Simulation summary

According to detailed balance with unit sticking on rev-vdW-DF2, adsorbed SiCl3CH3 on Ru(0001) (remark: this method missed its lab check on binding energies) has a log10 of the thermal desorption rate constant k_des in s⁻¹ at 200 °C of 9.8, a log10 of the thermal desorption rate constant k_des in s⁻¹ at 300 °C of 10.8 and a log10 of the thermal desorption rate constant k_des in s⁻¹ at 400 °C of 11.5.

At the detailed balance with unit sticking on r2SCAN+rVV10//rev-vdW-DF2 level, CO adsorbed on Si-terminated tetragonal MoSi2(112) (remark: the same calculation in rev-vdW-DF2 missed its lab check on binding energies) shows a log10 of the thermal desorption rate constant k_des in s⁻¹ at 200 °C of 9.0, a log10 of the thermal desorption rate constant k_des in s⁻¹ at 300 °C of 10.2 and a log10 of the thermal desorption rate constant k_des in s⁻¹ at 400 °C of 11.0.

At the detailed balance with unit sticking on RPBE//rev-vdW-DF2 level, the cyclic adsorbate cyclo[C(CH2)CHCHCHCH] on a Pt(111) slab (remark: the same calculation in rev-vdW-DF2 missed its lab check on binding energies) shows a log10 of the thermal desorption rate constant k_des in s⁻¹ at 200 °C of 3.1, a log10 of the thermal desorption rate constant k_des in s⁻¹ at 300 °C of 5.8 and a log10 of the thermal desorption rate constant k_des in s⁻¹ at 400 °C of 7.7.

At the detailed balance with unit sticking on r2SCAN+rVV10//rev-vdW-DF2 level, adsorbed CH3Cl on Mo(110) (remark: the same calculation in rev-vdW-DF2 missed its lab check on binding energies) shows a log10 of the thermal desorption rate constant k_des in s⁻¹ at 200 °C of 7.3, a log10 of the thermal desorption rate constant k_des in s⁻¹ at 300 °C of 8.7 and a log10 of the thermal desorption rate constant k_des in s⁻¹ at 400 °C of 9.6.

At the detailed balance with unit sticking on optB88-vdW//rev-vdW-DF2 level, IrF4 adsorbed on Si-terminated IrSi(011) (axes b < a < c) (remark: the same calculation in rev-vdW-DF2 missed its lab check on binding energies; some starts fell apart, so it may be short-lived) shows a log10 of the thermal desorption rate constant k_des in s⁻¹ at 200 °C of -31.3, a log10 of the thermal desorption rate constant k_des in s⁻¹ at 300 °C of -22.9 and a log10 of the thermal desorption rate constant k_des in s⁻¹ at 400 °C of -17.0.

At the detailed balance with unit sticking on r2SCAN+rVV10//rev-vdW-DF2 level, Al(CH3CH(CH2)CH3)2(EtCp) adsorbed on Al-terminated RuAl(100) (remark: the same calculation in rev-vdW-DF2 missed its lab check on binding energies) shows a log10 of the thermal desorption rate constant k_des in s⁻¹ at 200 °C of -0.1, a log10 of the thermal desorption rate constant k_des in s⁻¹ at 300 °C of 3.4 and a log10 of the thermal desorption rate constant k_des in s⁻¹ at 400 °C of 5.9.

According to detailed balance with unit sticking on r2SCAN+rVV10//rev-vdW-DF2, Ti(C6H6)2 adsorbed on Si-terminated TiSi(210) (axes b < c < a) (remark: the same calculation in rev-vdW-DF2 missed its lab check on binding energies) has a log10 of the thermal desorption rate constant k_des in s⁻¹ at 200 °C of 5.7, a log10 of the thermal desorption rate constant k_des in s⁻¹ at 300 °C of 7.5 and a log10 of the thermal desorption rate constant k_des in s⁻¹ at 400 °C of 8.8.

According to detailed balance with unit sticking on RPBE//rev-vdW-DF2, AlH2I adsorbed on the (110) facet of Al3Ti with Al as the terminating layer (remark: the same calculation in rev-vdW-DF2 missed its lab check on binding energies) has a log10 of the thermal desorption rate constant k_des in s⁻¹ at 200 °C of 2.2, a log10 of the thermal desorption rate constant k_des in s⁻¹ at 300 °C of 4.9 and a log10 of the thermal desorption rate constant k_des in s⁻¹ at 400 °C of 6.7.

At the detailed balance with unit sticking on optB88-vdW//rev-vdW-DF2 level, SiI4 adsorbed on C54-TiSi2(111) with Si termination (remark: the same calculation in rev-vdW-DF2 missed its lab check on binding energies) shows a log10 of the thermal desorption rate constant k_des in s⁻¹ at 200 °C of 8.3, a log10 of the thermal desorption rate constant k_des in s⁻¹ at 300 °C of 9.7 and a log10 of the thermal desorption rate constant k_des in s⁻¹ at 400 °C of 10.7.

At the detailed balance with unit sticking on rev-vdW-DF2 level, adsorbed SiCl4 on Co(0001) (remark: this method missed its lab check on binding energies) shows a log10 of the thermal desorption rate constant k_des in s⁻¹ at 200 °C of 11.7, a log10 of the thermal desorption rate constant k_des in s⁻¹ at 300 °C of 12.3 and a log10 of the thermal desorption rate constant k_des in s⁻¹ at 400 °C of 12.7.

At the detailed balance with unit sticking on RPBE//rev-vdW-DF2 level, AlH2(N,N′-dimethylacetamidinate) adsorbed on Al/Co-terminated CoAl(110) (Me-amd: N,N'-dimethylacetamidinate) (remark: the same calculation in rev-vdW-DF2 missed its lab check on binding energies) shows a log10 of the thermal desorption rate constant k_des in s⁻¹ at 200 °C of -11.7, a log10 of the thermal desorption rate constant k_des in s⁻¹ at 300 °C of -6.7 and a log10 of the thermal desorption rate constant k_des in s⁻¹ at 400 °C of -3.1.

At the detailed balance with unit sticking on optB88-vdW//rev-vdW-DF2 level, CH3CCC(CH3)O adsorbed on Al/Ni-terminated NiAl(110) (remark: the same calculation in rev-vdW-DF2 missed its lab check on binding energies) shows a log10 of the thermal desorption rate constant k_des in s⁻¹ at 200 °C of -7.7, a log10 of the thermal desorption rate constant k_des in s⁻¹ at 300 °C of -3.0 and a log10 of the thermal desorption rate constant k_des in s⁻¹ at 400 °C of 0.4.

According to detailed balance with unit sticking on optB88-vdW//rev-vdW-DF2, SiCl3OC(CH3)(CHC(CH3)(O)) on the Ni/Si termination of NiSi(111) (remark: the same calculation in rev-vdW-DF2 missed its lab check on binding energies; a lower, chelated state may have been missed) has a log10 of the thermal desorption rate constant k_des in s⁻¹ at 200 °C of -4.7, a log10 of the thermal desorption rate constant k_des in s⁻¹ at 300 °C of -0.5 and a log10 of the thermal desorption rate constant k_des in s⁻¹ at 400 °C of 2.4.

According to detailed balance with unit sticking on r2SCAN+rVV10//rev-vdW-DF2, the Si3H8 adsorbate on a Sc/Si-terminated ScSi(010) slab (bulk axes c < a < b) (remark: the same calculation in rev-vdW-DF2 missed its lab check on binding energies; some starts fell apart, so it may be short-lived) has a log10 of the thermal desorption rate constant k_des in s⁻¹ at 200 °C of -5.8, a log10 of the thermal desorption rate constant k_des in s⁻¹ at 300 °C of -1.4 and a log10 of the thermal desorption rate constant k_des in s⁻¹ at 400 °C of 1.8.

According to detailed balance with unit sticking on r2SCAN+rVV10//rev-vdW-DF2, the acetylacetonate species Zn(C2H5)(acac) adsorbed on the (111) face of nickel (acac: acetylacetonate) (remark: the same calculation in rev-vdW-DF2 missed its lab check on binding energies; some starts fell apart, so it may be short-lived) has a log10 of the thermal desorption rate constant k_des in s⁻¹ at 200 °C of -6.8, a log10 of the thermal desorption rate constant k_des in s⁻¹ at 300 °C of -2.3 and a log10 of the thermal desorption rate constant k_des in s⁻¹ at 400 °C of 0.9.

According to detailed balance with unit sticking on optB88-vdW//rev-vdW-DF2, adsorbed N2 on Ir(111) (remark: the same calculation in rev-vdW-DF2 missed its lab check on binding energies) has a log10 of the thermal desorption rate constant k_des in s⁻¹ at 200 °C of 9.8, a log10 of the thermal desorption rate constant k_des in s⁻¹ at 300 °C of 10.8 and a log10 of the thermal desorption rate constant k_des in s⁻¹ at 400 °C of 11.4.

At the detailed balance with unit sticking on RPBE//rev-vdW-DF2 level, the acetylacetonato complex Rh(acac)(CO)2 adsorbed on the (211) face of rhodium (acac: acetylacetonate) (remark: the same calculation in rev-vdW-DF2 missed its lab check on binding energies; some starts fell apart, so it may be short-lived) shows a log10 of the thermal desorption rate constant k_des in s⁻¹ at 200 °C of 0.3, a log10 of the thermal desorption rate constant k_des in s⁻¹ at 300 °C of 3.4 and a log10 of the thermal desorption rate constant k_des in s⁻¹ at 400 °C of 5.6.

At the detailed balance with unit sticking on RPBE//rev-vdW-DF2 level, SiH3F adsorption on Ni-terminated δ-Ni2Si(100), axes ordered b < a < c (remark: the same calculation in rev-vdW-DF2 missed its lab check on binding energies) shows a log10 of the thermal desorption rate constant k_des in s⁻¹ at 200 °C of 4.1, a log10 of the thermal desorption rate constant k_des in s⁻¹ at 300 °C of 6.2 and a log10 of the thermal desorption rate constant k_des in s⁻¹ at 400 °C of 7.6.

At the detailed balance with unit sticking on r2SCAN+rVV10//rev-vdW-DF2 level, SiCl2 adsorbed on Si-terminated ZrSi2(021) (axes c < a < b) (remark: the same calculation in rev-vdW-DF2 missed its lab check on binding energies) shows a log10 of the thermal desorption rate constant k_des in s⁻¹ at 200 °C of -11.3, a log10 of the thermal desorption rate constant k_des in s⁻¹ at 300 °C of -6.4 and a log10 of the thermal desorption rate constant k_des in s⁻¹ at 400 °C of -3.0.

At the detailed balance with unit sticking on r2SCAN+rVV10//rev-vdW-DF2 level, HN(CH3)2/CoSi2(110) with mixed Co/Si termination (remark: the same calculation in rev-vdW-DF2 missed its lab check on binding energies) shows a log10 of the thermal desorption rate constant k_des in s⁻¹ at 200 °C of 3.7, a log10 of the thermal desorption rate constant k_des in s⁻¹ at 300 °C of 6.0 and a log10 of the thermal desorption rate constant k_des in s⁻¹ at 400 °C of 7.6.

At the detailed balance with unit sticking on rev-vdW-DF2 level, CH3CH2CH3/CoSi(100) with mixed Co/Si termination (remark: this method missed its lab check on binding energies) shows a log10 of the thermal desorption rate constant k_des in s⁻¹ at 200 °C of 10.4, a log10 of the thermal desorption rate constant k_des in s⁻¹ at 300 °C of 11.1 and a log10 of the thermal desorption rate constant k_des in s⁻¹ at 400 °C of 11.7.

According to detailed balance with unit sticking on r2SCAN+rVV10//rev-vdW-DF2, H2O adsorbed on Ru/Si-terminated CsCl-type RuSi(110) (remark: the same calculation in rev-vdW-DF2 missed its lab check on binding energies) has a log10 of the thermal desorption rate constant k_des in s⁻¹ at 200 °C of 9.5, a log10 of the thermal desorption rate constant k_des in s⁻¹ at 300 °C of 10.3 and a log10 of the thermal desorption rate constant k_des in s⁻¹ at 400 °C of 10.9.

At the detailed balance with unit sticking on rev-vdW-DF2 level, SiCl3CH2CHCH2* on the Si-terminated RhSi(011) surface (MnP structure type, axes b < a < c) (remark: this method missed its lab check on binding energies) shows a log10 of the thermal desorption rate constant k_des in s⁻¹ at 200 °C of 8.2, a log10 of the thermal desorption rate constant k_des in s⁻¹ at 300 °C of 10.1 and a log10 of the thermal desorption rate constant k_des in s⁻¹ at 400 °C of 11.4.